- D022 VPt3 (I4/mmm): OFR2 calculated band gap 0.0 eV